First-principles data

| Crystal | Space group | Case | Theory | Remark | Result |
|---|---|---|---|---|---|
| Sn6Si3Ge | R3m | at 3 GPa | r2SCAN | - | frequency of the lowest Γ-point optical mode (negative values denote imaginary frequencies) 29.90 1/cm |
| CoZn2MnSe4 | P-42m | +1.5% uniaxial strain along [001], other dimensions held | MACE-MPA-0 (machine-learned potential) | doubtful: it relaxed to a cell whose proportions differ from the given one's by over 8% | frequency of the lowest Γ-point optical mode (negative values denote imaginary frequencies) 55.24 1/cm |
| ZnMoPt6 | P4/mmm | - | TPSS | - | average DOS within approximately ±0.2 eV of the Fermi level 0.675 states/eV per atom |
| Sn2Pb3S3Se2 | R3m | at 1 GPa | HSE06 | - | theoretical lowest direct band-gap energy E_dir 0.263 eV |
| Ba2AsTaO6 | Fm-3m | - | r2SCAN | - | relative permittivity ε_r (electronic contribution, averaged over directions) 5.738; directionally averaged long-wavelength refractive index 2.395; optical anisotropy Δn (n_e − n_o) 0.000 |
| AlNiRh2 | P4/mmm | - | v2-sregTM | - | average DOS within approximately ±0.2 eV of the Fermi level 0.940 states/eV per atom; ⟨v_F⟩ 2.750 10⁵ m/s |
| BaRbSbCl6 | P312 | - | PET-OMAD-S+D3(BJ) (machine-learned potential) | doubtful: it relaxed to a cell whose proportions differ from the given one's by over 8%; without LO-TO splitting | highest phonon wavenumber at q = 0 (without LO–TO splitting) 242 1/cm |
| CuRbCs4O2Te | P4/mmm | on the lattice of Cs4RbCuO2Se | r²SCAN+D4 | doubtful | relative permittivity ε_r (electronic contribution, averaged over directions) 3.506; directionally averaged long-wavelength refractive index 1.872 |
| CaC2N2Se2 | C2/c | +3.6% uniaxial strain along [010], other dimensions held | r2SCAN | - | theoretical lowest direct band-gap energy E_dir 3.415 eV |
| Mn3MgSeSTe2 | Pm | - | MACE-MPA-0 (machine-learned potential) | not the ground state | formation enthalpy -0.51 eV per atom |
| Cs2ZrBr5I | I4mm | +0.8% biaxial strain in the (100) plane | DD-RSH-CAM | - | theoretical E_gap 4.75 eV |
| PbLi2GeTe3Se | Cm | - | PBEsol | doubtful | relative permittivity ε_r (electronic contribution, averaged over directions) 12.58; directionally averaged long-wavelength refractive index 3.547 |